r²SCAN gives InScN2 (I4_1/amd) a hole mass (harmonic mean over directions) of 0.565 m_e.